When the (010) BiSb3Se2Te4 surface [Cm, monoclinic] (4.2 Å film) is calculated with DFT-PBEsol, the ionization potential is 4.83 eV.